Computed values

Formula & System & Method & Remark & Result \\
\hline
fluorine-passivated Si(100)-2×1 surface with a single F on every dimer atom & surface Si atom (bonded to F and 3 Si; 1.5 Å below the surface's top heavy atom; one of 8 alike) & HSE06 ΔSCF on r²SCAN+rVV10 geometries & - & core-level Si 2p3/2 binding energy (from the vacuum level, calibrated to one measured line) 106.81 eV; core-level Si 2p3/2 binding-energy shift (relative to the substrate's own line) 1.09 eV \\
clean (010)-oriented NiSi surface (Pnma convention, b shorter than a and c) & Si atom (in CH3Cl2Si; bonded to C and 2 Cl, and to Si of the surface) of reacted SiMeCl3 (split into CH3Cl2Si (on Ni and Si) and Cl (on Si)), adsorbate coverage of 0.89 per nm² & r²SCAN ΔSCF on r²SCAN+rVV10 geometries & its lab check passed, but had no case like this; the thin slab distorts; the surface is metastable, as it has a lower form; other products may be lower & core-level Si 2p3/2 binding energy (from the Fermi level, calibrated to one measured line) 101.37 eV; core-level Si 2p3/2 binding-energy shift (relative to the substrate's own line) 1.80 eV; initial-state part of the Si 2p3/2 shift (relative to the substrate's own line) 0.83 eV; final-state (screening) part of the Si 2p3/2 shift (relative to the substrate's own line) 0.97 eV \\
SiO$_{2}$ (amorphous, Si-CH$_{3}$ coverage 4.1 nm⁻²) & surface Si atom (bonded to 2 O and C, and to C of the adsorbate; 2.2 Å below the adsorbate-free surface's top heavy atom) beside reacted AlEt3 (split into C4H10Al (on O) and C2H5 (on Si)), adsorbate coverage of 0.69 per nm² & PBEsol ΔSCF on r²SCAN+rVV10 geometries & its lab check passed, but had no case like this; one small patch, and a learned potential made the glass; other products may be lower & core-level Si 2p3/2 binding energy (from the vacuum level of the adsorbate-free surface, calibrated to one measured line) 106.39 eV; core-level Si 2p3/2 binding-energy shift (relative to the substrate's own line) -1.44 eV \\
bare CoSi2(111), ending in a Si-Co-Si trilayer & Si atom (in Cl2Si; bonded to 2 Cl, and to Co of the surface) of reacted SiCl4 (split into Cl2Si (on Co) and 2 × Cl (on Co and Si)), coverage 0.91 per nm² & PBEsol ΔSCF on r²SCAN+rVV10 geometries & its lab check passed, but had no case like this; other products may be lower & core-level Si 2p3/2 binding energy (from the Fermi level, calibrated to one measured line) 101.16 eV; core-level Si 2p3/2 binding-energy shift (relative to the substrate's own line) 1.59 eV \\